At the the study of doping limits (r²SCAN, against HSE06's band edges) level, trigonal ordered AgIn₀.₅Al₀.₅O₂ [P3̄m1] shows an n-type doping limit below the CBM of 0.45 eV and a p-type Fermi-level pinning energy above the valence-band maximum of -0.55 eV.
At the r2SCAN level, tetragonal Sr₂MgRuSi₂ [P4/nmm] shows a shear modulus G of 39 GPa and a Young's modulus of 93 GPa.
At the PBEsol level, monoclinic PtGe₃O₈ [C2/m] shows a calculated density of 7.65 g/cm³ and a formation energy with respect to competing phases of 7 meV per atom.
At the r2SCAN level, the V_In⁰ defect in trigonal ScIn₂TaO₆ [P312] shows a net magnetic moment of the vacancy supercell relative to the pristine supercell of 0.00 μB.
At the r2SCAN level, orthorhombic La₂LuGa₄AlO₁₂ [Ibca] shows a magnetization M of 0.0 Bohr magnetons per atom.
At the r2SCAN level, monoclinic RbSc₂₁Se₃₀ [C2/m] shows an area fraction of the dominant facet family in the Wulff shape of 77 %, a flatness of the equilibrium crystal habit of 6.65, an elongation of the equilibrium crystal shape of 1 and an E_form (5 nm NP) of -1.867 eV per atom.
According to r²SCAN+rVV10, triclinic KBa₃Ga₅Se₁₀Cl₂ [P1] has a volume per atom of 28 Å³/atom.
At the r2SCAN level, orthorhombic Sc₃Hf₄Co₄Cu₃Sn₃Sb₄ [Imm2] shows a volume per atom of 19 Å³/atom.
According to r²SCAN+U, monoclinic Mg₂WO₆ [C2/c] has a calculated density of 5.28 g/cm³ and a formation energy with respect to competing phases of 237 meV per atom.
At the r2SCAN level, orthorhombic BaPb₂Hf₂S₇ [Cmc2₁] shows a calculated density of 6.15 g/cm³, a formation energy with respect to competing phases of 36 meV per atom and an atomization energy per atom of 4.96 eV per atom.
According to r2SCAN, a tetragonal Ti₂Ru₄AlSi(111) slab [P4/mmm] has a work function φ of 4.0 eV.
According to the RPA on the rivals' mixture (on r²SCAN's orbitals), monoclinic WAl₄ [Cm] has an energy above the mixture of competing phases (RPA) of 5 meV per atom.